Task: estimate the optB88-vdW result for Al5TaTi4 (P2/m, #10).
Answer: DOS within ~0.2 eV of E_F 0.789 states/eV per atom

Q: What does r²SCAN give for Ga4PdRh2Y (R-3m, #166)?
A: The DOS within ~0.2 eV of E_F is 0.413 states/eV per atom.